DFT-r2SCAN run on alpha-Al2O3 (R-3c), Nb on Al's site, charge +2 finished: distance from Nb to O (the 3 nearest O) = 1.89 Å, stretching force constant between Nb and O (the 3 nearest O) = 18.7 eV/Å², distance from Nb to O (the 4th to 6th nearest O) = 2.05 Å, stretching force constant between Nb and O (the 4th to 6th nearest O) = 6.1 eV/Å²
DFT-HSE06 run on bixbyite indium sesquioxide (Ia-3, #206), Nb_In, C2-symmetric In site, charge +2 finished: distance from Nb to O (the 2 nearest O) = 1.93 Å, stretching force constant between Nb and O (the 2 nearest O) = 10.3 eV/Å², distance from Nb to O (the 3rd to 4th nearest O) = 1.96 Å, stretching force constant between Nb and O (the 3rd to 4th nearest O) = 9.2 eV/Å², distance from Nb to O (the 5th to 6th nearest O) = 2.15 Å, stretching force constant between Nb and O (the 5th to 6th nearest O) = 1.7 eV/Å²
DFT-r2SCAN run on wurtzite ZnO (P63mc), Nb on Zn's site, charge +3 finished: distance from Nb to O (the 4 nearest O) = 1.87 Å, stretching force constant between Nb and O (the 4 nearest O) = 22.3 eV/Å²
DFT-r2SCAN run on monoclinic hafnium dioxide (P21/c, #14), Nb_Hf, charge +1 finished: distance from Nb to O (the 4th nearest O) = 2.07 Å, stretching force constant between Nb and O (the 4th nearest O) = 3.8 eV/Å², distance from Nb to O (the 5th nearest O) = 2.08 Å, stretching force constant between Nb and O (the 5th nearest O) = 4.2 eV/Å², distance from Nb to O (the 6th nearest O) = 2.19 Å, stretching force constant between Nb and O (the 6th nearest O) = 1.2 eV/Å²
DFT-r2SCAN run on monoclinic gallia, Nb_Ga, octahedral Ga site, charge +2 finished: distance from Nb to O (the 2 nearest O) = 1.91 Å, stretching force constant between Nb and O (the 2 nearest O) = 15.5 eV/Å², distance from Nb to O (the 3rd nearest O) = 1.96 Å, stretching force constant between Nb and O (the 3rd nearest O) = 10.1 eV/Å², distance from Nb to O (the 4th nearest O) = 2.02 Å, stretching force constant between Nb and O (the 4th nearest O) = 6.7 eV/Å²
DFT-PBEsol run on MgO (Fm-3m), Nb on Mg's site, charge +3 finished: distance from Nb to O (the 6 nearest O) = 2.00 Å, stretching force constant between Nb and O (the 6 nearest O) = 7.6 eV/Å²